Simulation summary

[GGA-PBEsol] LaAlO3 [Imma]: maximum distance from La to its first-shell neighbors = 2.911 angstrom